{"compound": "the gas-phase oxidative addition Pt(CH3)2 + H2S → PtH(CH3)2(SH)", "method": "CCSD(T)//ωB97X-D3(BJ)", "remark": "the same calculation in ωB97M-V missed its lab check on transition metals' reaction enthalpies; a species has a lower, rearranged form; the path may end in a higher isomer of the product", "enthalpy of reaction at 298 K [kJ mol⁻¹]": -71.5}
{"compound": "water attack facilitated by NH3(aq) on the SiN_x model cluster Si(NH2)F2-N(SiH3)2 with rupture of the Si–N bond", "system": "3 further explicit waters, etchant at 1 mol/L, associative path", "method": "LC-ωPBE-D3(BJ)/SMD//B3LYP-D4", "remark": "this method missed its lab check", "relative Gibbs energy of TS4 (Si-O bond forming, 25 °C, separated reactants = 0) [kJ mol⁻¹]": 3.1, "G(INT4, adduct) − G(separated reactants) at 25 °C [kJ mol⁻¹]": -22.7, "free energy of intermediate 5 (adduct) at 25 °C with respect to the separated reactants [kJ mol⁻¹]": -39.1, "relative Gibbs energy of transition state 6 (separated reactants = 0), H transfer, 25 °C [kJ mol⁻¹]": -13.2, "ΔG(isolated reactants → adduct IM6) at 25 °C [kJ mol⁻¹]": -21.6, "ΔG of the seventh saddle point relative to separated reactants, breaking of the Si-N bond, 25 °C [kJ mol⁻¹]": -9.8}
{"compound": "*HfH(NH)Cl → *HfH(NH) + *Cl on the Hf/N-terminated HfN(100) facet", "method": "r2SCAN+rVV10//rev-vdW-DF2", "remark": "this method puts whole depositions too far uphill", "reaction energy at infinite separation of the adsorbed species [eV]": 0.48}
{"compound": "α-cristobalite SiO2(101) with 4.9 single silanols per nm²", "system": "band of the O-H stretch of weakly hydrogen-bonded OH bonded to Si (the lower in wavenumber of 2 such; one mode per cell) at the reacting site after the step O-MoOCl3* + H → O-MoOCl2* + HCl (earlier: MoOCl4 binds at O-H and loses Cl as HCl), 1.6 nm² cell", "method": "PBEsol", "remark": "the product may have lower forms", "average interatomic distance in the bonds that stretch [Å]": 0.984}
{"compound": "Ti(0001) (clean surface)", "system": "ordered monolayer of the amine C18H39N (R-NH2 → RNH2*, R = octadecyl), 3.85 molecules per nm², 2 per cell", "method": "optB88-vdW on rev-vdW-DF2 geometries", "remark": "not checked against measurements; r2SCAN+rVV10's magnetism here may be an artefact; noisy by about 0.05 eV", "work function of the unfunctionalized surface [eV]": 4.58}
{"compound": "substitutional Co (on Si) at the (131) twin interface in Strukturbericht C54 TiSi2", "system": "1.37 solute atoms per nm², with a the shortest axis and c the longest", "method": "r2SCAN", "remark": "not checked against measurements", "energy of segregation from the same kind of site in bulk TiSi2 to the most stable site (negative if bound) [eV]": -1.22}
{"compound": "wet-etch step in which H3PO4 cleaves the Si-O bond of Si(CH2OH)(OH)2-OSiH3, a cluster representing a low-κ film or a silane monolayer, in aqueous solution", "system": "3 further explicit waters, etchant at 1 mol/L, associative path", "method": "LC-ωPBE-D3(BJ)/SMD//B3LYP-D4", "remark": "this method missed its lab check; in ωB97M-V/SMD it lies below a neighboring minimum, so is no barrier from that side", "ΔG‡(TS1) vs. separated reactants (Si–O formation, 25 °C) [kJ mol⁻¹]": 49.1}
{"compound": "2-atom Ta nanocluster on the Si(100)-(2×1) surface whose dimer atoms are each terminated by one H", "system": "lowest form found, including any reaction with the surface", "method": "HSE06+D3(BJ)//r2SCAN+rVV10", "remark": "the same calculation in r2SCAN+rVV10 missed its lab check; an atom lies within the surface; includes the cost of raising sunken adatoms to the surface; it reacts with the surface, and a lower structure may well be missing", "energy gain per atom on clustering of isolated adatoms (positive if clustering is favorable) [eV]": 0.56}
{"compound": "fluorinated α-Al2O3(0001), with 15.3 F per nm²", "system": "ligand transfer F* + SiH2Cl2 → Cl* + SiH2FCl, which hands Cl to a top Al atom (originally bonded to 3 O and 3 F), 1.37 nm² cell", "method": "ωB97M-V//r2SCAN+rVV10", "remark": "not checked against measurements", "E_ads of the reactant prior to reaction (more negative = stronger binding) [eV]": -0.29, "ΔE_rxn (separated reactants → separated products, lowest-energy surface configuration found) [eV]": 0.62}
{"compound": "sinoite (Si2N2O)", "system": "point defect Mn_{Si}, charge -2, spin 5/2, about C1 symmetry, nucleus: Si with 1 O at 1.64 Å and 3 N at 1.65 to 1.75 Å, 3.07 Å from the atom with the most spin", "method": "r2SCAN on HSE06 geometries", "remark": "the isotropic part lacks core polarization", "Fermi-contact hyperfine coupling a for silicon-29 [MHz]": -3.65, "²⁹Si dipolar hyperfine coupling T (A∥ = a_iso + 2T) [MHz]": -0.49}
{"compound": "the gas-phase ion-pair formation e⁻ + Co(EtCp)F → CoF⁻ + EtCp⁺ + e⁻", "method": "PBE0-D3(BJ)//ωB97X-D3(BJ)", "remark": "not checked against measurements; a ground state's spin is unsure", "Eth (thermochemical, 0 K) [eV]": 9.84}
{"compound": "indium zinc oxide (amorphous, 1 In per 2 Zn)", "system": "Zn atom (bonded to 4 O; 3.86 Å from the defect) at interstitial H (charge -1; as H on metal; nearest metals Zn at 1.6 Å, In at 1.8 Å, Zn at 2.3 Å, Zn at 3.3 Å and In at 3.4 Å)", "method": "LAK on r2SCAN geometries", "remark": "such values missed their lab check; a learned potential made the glass; usually not the lowest form at this charge; the sign means little, as η is near 1", "zinc-67 quadrupolar coupling C_Q [MHz]": -20.2}
{"compound": "H/Ge(111) at a coverage of one H on every top-layer Ge atom", "system": "etch step (*Ge)SiBr3 + H2O(g) → *GeH + SiBr3(OH)(g) (H2O breaking the last Si-Ge back bond), 1.25 nm² cell", "method": "HSE06-D3(BJ)//r2SCAN+rVV10 with a ωB97M-V cluster correction", "remark": "not checked against measurements", "E_ads = E(surface + reactant) − E(surface) − E(reactant) [eV]": -0.19, "reaction energy from separated reactants to separated products [eV]": -0.20, "final-state energy relative to the separated reactants (products still adsorbed) [eV]": -0.64, "desorption energy E_des of the volatile product [eV]": 0.44}
{"compound": "monoclinic HfO2", "space_group": "#14", "system": "Y_{Hf}–Y_{Hf}, charge -1, spin 1/2, about C1 symmetry", "method": "PBEsol on HSE06 geometries", "remark": "a lower, rearranged state exists", "total spin population on the Hf atoms [electrons]": -0.03, "total spin population on the O atoms [electrons]": 1.04, "total spin population on the Y atoms [electrons]": -0.01}
{"compound": "additional Cl atom in a-Ti35Al15N50", "system": "in one cell, at the most stable site, with nearby atoms Al 2.30, Ti 2.59, Ti 2.60, Al 2.77 Å away, without zero-point energy", "method": "r2SCAN", "remark": "not checked against measurements; a site's energy may be too low, if the glass itself settled; a cell of the glass isn't fully settled; a most stable site has a host atom moved to another place, and a lower one may have been missed; a learned potential made the glass", "lowest site solution energy per atom referenced to gaseous Cl2 [eV]": -2.11}
{"compound": "zincblende CdS", "space_group": "#216", "system": "point defect Ni_{i}", "method": "G0W0 from r2SCAN + r2SCAN relaxation energies", "remark": "a lower state may be missing; less sure for a partly filled d or f shell; not converged with the cell's size; not checked against measurements", "E(0/+1) - E_VBM [eV]": 2.40}
{"compound": "HfSiO4", "space_group": "I41/amd", "system": "Sb on Hf's site, charge 0, spin 1/2, about D2d symmetry, nucleus: Hf with 8 O at 2.11 to 2.27 Å, 3.63 Å from the atom with the most spin, mean of 4 alike", "method": "r2SCAN on HSE06 geometries", "remark": "this charge is never the stable one", "net spin within the atom's Voronoi cell [electrons]": -0.001}
{"compound": "the aqueous cleavage of the Ga-O bond of GaCl2(H2O)-OGa(OH)2(H2O) (a cluster model of Ga2O3) by HF2⁻", "system": "3 further explicit waters, etchant at 1 mol/L, a path on which the metal first binds the new group", "method": "LC-ωPBE-D3(BJ)/SMD//B3LYP-D4", "remark": "this method missed its lab check; another path, with a much lower barrier, may be taken instead; the metal has fewer neighbors than in many solids, so may react far more easily than its film; the metal may hold too few waters; ωB97M-V's barriers on metals are below measured ones; forms with a further bridge, which can be much lower, were left out", "ΔG‡ at 25 °C (maximum rise in G from the reactants or any prior minimum) [kJ mol⁻¹]": 30.5, "log10 of the pseudo-first-order Eyring rate constant per bond in s⁻¹ at 25 °C and 1 mol/L etchant": 7.5}
{"compound": "indium gallium oxide (amorphous, 2 In per 1 Ga)", "system": "O atom (bonded to 2 In and 1 Ga; 3.08 Å from the defect) at interstitial H (charge -1; as H on metal; nearest metals Ga at 1.7 Å, In at 2.2 Å, In at 2.8 Å, Ga at 2.9 Å and Ga at 3.1 Å)", "method": "r2SCAN", "remark": "such values missed their lab check; a learned potential made the glass; the structure isn't a minimum in HSE06; usually not the lowest form at this charge", "C_Q(¹⁷O) [MHz]": 2.58, "asymmetry ηQ of the quadrupole coupling tensor": 0.15}
{"compound": "reaction 1/8 [Al(N(CH3)2)3]2(g) + Cu(P(CH3)3)Cp(g) + 1/4 H2(g) → Cu(s) + 1/4 Al(N(CH3)2)2Cp(g) + 3/4 CpH(g) + P(CH3)3(g) + 1/4 CH3NCH2(g)", "method": "RPBE//rev-vdW-DF2", "remark": "this method missed its lab check, putting depositions too far uphill", "ZPE-uncorrected reaction energy (electronic energies only) [eV]": 0.07, "free energy of reaction, ΔGr, at 200 °C and a partial pressure of 1 bar for each gas [eV]": -0.60, "free energy of reaction, ΔGr, at 300 °C and a partial pressure of 1 bar for each gas [eV]": -0.73, "free energy of reaction, ΔGr, at 400 °C and a partial pressure of 1 bar for each gas [eV]": -0.85}
{"compound": "reaction W(C6H6)* → W(cyclo[CCHCHCHCHCH])* + H* on W(110)", "method": "RPBE//rev-vdW-DF2", "remark": "an adsorbate's ring lies on the surface, and has nearly left its metal", "transition-state energy relative to the adsorbed reactant [eV]": 0.90}
{"compound": "aqueous [Hf(C2H4NO2)2(OH)4]²⁻", "system": "pentagonal bipyramidal, singlet, ligand bound by 2 amine N and 1 carboxyl O; ligand, in any protonation state: glycinate", "method": "B3LYP-D4/C-PCM with no outer waters", "O–H distance for the bond involving the most positive hydrogen atom [Å]": 0.966, "E_ZPE [kJ mol⁻¹]": 499.3, "coordination number of hafnium": 7}
{"compound": "monoclinic ZrO2", "system": "N_{O}–Ta_{Zr}, charge -1, at a 4-fold site of O, C1 symmetry, atom: the defect's N, with 1 Ta, 3 Zr and 1 O as neighbours", "method": "HSE06 at r2SCAN's lattice", "largest wavenumber from the one-atom partial Hessian (rest of the lattice frozen) [cm-1]": 646}
{"compound": "β-Ga2O3 (space group C2/m) doped with 6.3×10²⁰ cm⁻³ Ti substituting for 1.67% of the Ga", "system": "periodic array of neutral dopants, site beside 6 O, at the undoped r2SCAN lattice, no spin-orbit coupling", "method": "TASK on r2SCAN geometries", "remark": "not checked against measurements; one dopant per cell can't show mixed charge states", "host-band free-carrier density normalised to the dopant density": 0.00}
{"compound": "cubic diamond (C)", "system": "B_{C}–C_{i}, charge 0, spin 1/2, about Cs symmetry, nucleus: C with 3 C at 1.25 to 1.44 Å and 1 B at 1.89 Å, part of the defect, 1.25 Å from the atom with the most spin", "method": "HSE06", "isotropic ¹³C hyperfine coupling constant [MHz]": -34.6, "dipolar ¹³C hyperfine coupling constant T (A∥ = a_iso + 2T) [MHz]": -5.97, "net spin within the atom's Voronoi cell [electrons]": -0.020, "s-projected spin magnetization within the atom's PAW sphere [electrons]": -0.006, "spin-up minus spin-down p occupation in the atom's PAW sphere [electrons]": -0.033}
{"compound": "near-interface Ga vacancy in a pseudomorphic Al0.25Ga0.75N/GaN(0001) heterostructure", "system": "1.6 Å into the Al0.25Ga0.75N from interface 1, the Ga face, (0001), of GaN against Al0.25Ga0.75N, at a site bonded to 4 N, Fermi level at the VBM of GaN, against α-Ga", "method": "r2SCAN", "remark": "one site in one model; not checked against measurements", "formation energy, charge state 0 [eV]": 7.41, "formation energy, charge state -1 [eV]": 8.33, "formation energy, charge state -2 [eV]": 9.61, "formation energy, charge state -3 [eV]": 11.35}
{"compound": "tetragonal ZrSiO4", "space_group": "#141", "system": "N_{O}–P_{Si}, charge +1, Cs symmetry", "method": "r2SCAN", "average P–O bond length over 3 bonds to the defect P [Å]": 1.536, "N-P bond distance at the defect site [Å]": 1.626, "net μ_spin [μB]": 1}
{"compound": "monolayer WS2 with an adsorbed W_4 cluster", "system": "lowest form found, unreacted with the surface", "method": "HSE06+D3(BJ)//r2SCAN+rVV10", "remark": "the same calculation in r2SCAN+rVV10 missed its lab check; the intact adatom is only metastable; rests on an intact structure that is metastable against reacting with the surface", "energy gain per atom on clustering of isolated adatoms (positive if clustering is favorable) [eV]": 2.79}
{"compound": "zincblende GaAs", "system": "Si_{As}–V_{Ga}, charge -2, C3v symmetry", "method": "r2SCAN", "average distance between the defect Si and its 3 neighbouring Ga atoms in a supercell of 64 lattice sites sampled at a single k-point [Å]": 2.397, "net μ_spin [μB]": 0}
{"compound": "AlCl2(ads) → AlCl(ads) + Cl(ads) on Al-terminated D023-ZrAl3(110)", "method": "RPBE//rev-vdW-DF2", "remark": "this method puts whole depositions too far uphill", "reaction energy at infinite separation of the adsorbed species [eV]": 0.02}
{"compound": "3C-GaP", "system": "N_{P}–Si_{Ga}, in its lowest form at each charge", "method": "HSE06", "remark": "the pair may not be bound; not checked against measurements", "Fermi level above EV at which the stable charge state changes between +1 and 0, for a hydrostatic volume change of -1.5% [eV]": 1.761, "Fermi level above EV at which the stable charge state changes between +1 and 0, for a hydrostatic volume change of +1.5% [eV]": 1.736, "charge transition level ε(+1/0) relative to the VBM at -2% biaxial strain in the (001) plane, most favorable defect orientation [eV]": 1.653, "charge transition level ε(+1/0) relative to the VBM at +2% biaxial strain in the (001) plane, most favorable defect orientation [eV]": 1.569, "thermodynamic transition level (+1/0) relative to the valence band maximum, uniaxial stress along [110] giving -1% strain, energetically preferred orientation [eV]": 1.694}
{"compound": "gas-phase dissociative ionization e⁻ + Hf(NHtBu)(OMe)3 → Hf(OMe)3 + NHtBu⁺ (rearranged) + 2 e⁻", "method": "B2GP-PLYP-D3(BJ)//ωB97X-D3(BJ)", "remark": "not checked against measurements", "Eth (thermochemical, 0 K) [eV]": 9.29}